Calculated properties

| Crystal | Case | Theory | Remark | Result |
|---|---|---|---|---|
| Ni on Si sites of the (113) twin boundary in the C54 polymorph of TiSi2 | 1.4 solute atoms per nm², with a the shortest axis and c the longest | PBEsol + Landauer transport | the same calculation in r2SCAN missed its lab check on pure metals' clean boundaries; may not be converged | specific resistance added to the clean boundary's 0.14 fΩ m²; specific resistance 1.79 fΩ m²; mean electron reflection probability 51.9 %; Landauer conductance per area 0.2890 ×10¹⁵ S/m² |
| interstitial O at the Σ27 35.4° asymmetric GB (1 -4 1)/(-11 -4 5) in fcc Ir | stability rank 88 (of 123 sites, from the most stable down) by ML interatomic potential, 1.06 solute atoms per nm² of area | PBEsol + Landauer transport | the same calculation in r2SCAN missed its lab check on pure metals' clean boundaries | specific resistance added to the clean boundary's 0.042 fΩ m²; specific resistance 0.652 fΩ m²; mean electron reflection probability (incident from the (1 -4 1) grain) 57.6 %; mean electron reflection probability (incident from the (-11 -4 5) grain) 56.9 %; Landauer conductance per area 0.8773 ×10¹⁵ S/m² |
| S substituting for Cu at the Σ5 (310)[001] symmetric tilt grain boundary in θ-CuAl2 | 1.1 solute atoms per nm² | PBEsol + Landauer transport | the same calculation in r2SCAN missed its lab check on pure metals' clean boundaries; may include another fault beside the boundary; may not be converged | specific resistance added to the clean boundary's 0.187 fΩ m²; specific resistance 0.634 fΩ m²; mean electron reflection probability 37.8 %; Landauer conductance per area 0.5955 ×10¹⁵ S/m² |
| Ti impurity at the Σ17 (410)/[001] symmetric tilt boundary of fcc Cu | substitutional (Cu replaced), solute loading 3.79 atoms per nm² | LAK + Landauer transport | the same calculation in r2SCAN missed its lab check on pure metals' clean boundaries; may not be converged | specific resistance added to the clean boundary's 0.286 fΩ m²; specific resistance 0.419 fΩ m²; mean electron reflection probability 32.2 %; Landauer conductance per area 0.7678 ×10¹⁵ S/m² |
| W substituting for Co at the Σ5 (310)[001] symmetric tilt grain boundary in fluorite CoSi2 | 1.12 solute atoms per nm² | LAK + Landauer transport | the same calculation in r2SCAN missed its lab check on pure metals' clean boundaries; a lower structure may exist; a lower, rearranged form isn't counted; may not be converged | specific resistance added to the clean boundary's 0.42 fΩ m²; specific resistance 2.89 fΩ m²; mean electron reflection probability 69.5 %; Landauer conductance per area 0.2400 ×10¹⁵ S/m² |
| Mn replacing Sc at the Σ = 11 (113)[1-10] symmetrical tilt grain boundary in Cu3Au-type Al3Sc | 0.9 solutes per nm² of boundary | PBEsol + Landauer transport | the same calculation in r2SCAN missed its lab check on pure metals' clean boundaries; what a magnetic solute adds depends strongly on the functional; may not be converged | specific resistance added to the clean boundary's 0 fΩ m²; specific resistance 1.72 fΩ m²; mean electron reflection probability 49.7 %; Landauer conductance per area 0.2892 ×10¹⁵ S/m² |
| F at the Σ3 [1-10] symmetric tilt grain boundary with (111) boundary plane in bcc W | interstitial solute, 2.87×10¹⁴ atoms/cm² | r2SCAN + Landauer transport | this method missed its lab check on pure metals' clean boundaries; the solute changed the boundary's structure; the functionals differ widely on the added resistance; may not be converged | specific resistance added to the clean boundary's -0.090 fΩ m²; specific resistance 1.38 fΩ m²; mean electron reflection probability 53.9 %; Landauer conductance per area 0.3897 ×10¹⁵ S/m² |
| fcc Rh Σ5(001) twist GB with Sn solute | substitutional (Rh replaced), solute loading 2.77 atoms per nm² | r2SCAN + Landauer transport | this method missed its lab check on pure metals' clean boundaries; may not be converged | specific resistance added to the clean boundary's 0.181 fΩ m²; specific resistance 0.579 fΩ m²; mean electron reflection probability 57.9 %; Landauer conductance per area 1.001 ×10¹⁵ S/m² |
| zinc on the Al sublattice at the Σ3 (111)[1-10] symmetric tilt grain boundary in NiAl with the CsCl structure | 7.04 solutes per nm² of boundary | r2SCAN + Landauer transport | this method missed its lab check on pure metals' clean boundaries; the solute hardly binds there; the solute's site lies off the boundary plane; may not be converged | specific resistance added to the clean boundary's 0.186 fΩ m²; specific resistance 0.886 fΩ m²; mean electron reflection probability 48.9 %; Landauer conductance per area 0.5516 ×10¹⁵ S/m² |
| CsCl-type RuAl bicrystal with Cu-for-Al substitution at its Σ5 (210)[001] symmetric tilt boundary | 0.84 solutes per nm² of boundary | r2SCAN + Landauer transport | this method missed its lab check on pure metals' clean boundaries; may not be converged | specific resistance added to the clean boundary's -0.060 fΩ m²; specific resistance 1.75 fΩ m²; mean electron reflection probability 70.0 %; Landauer conductance per area 0.4007 ×10¹⁵ S/m² |
| Ru replacing Ni at a (011) twin boundary in NiSi (MnP-type) | 1.51 solutes per nm² of boundary | LAK + Landauer transport | the same calculation in r2SCAN missed its lab check on pure metals' clean boundaries; may not be converged | specific resistance added to the clean boundary's 0.2 fΩ m²; specific resistance 2.08 fΩ m²; mean electron reflection probability 53.8 %; Landauer conductance per area 0.2582 ×10¹⁵ S/m² |
| Sc-doped Σ5 (001) twist grain boundary of bcc Mo | substitutional (Mo replaced), solute loading 2.01 atoms per nm² | r2SCAN + Landauer transport | this method missed its lab check on pure metals' clean boundaries; may not be converged | specific resistance added to the clean boundary's 0.14 fΩ m²; specific resistance 1.26 fΩ m²; mean electron reflection probability 60.9 %; Landauer conductance per area 0.4833 ×10¹⁵ S/m² |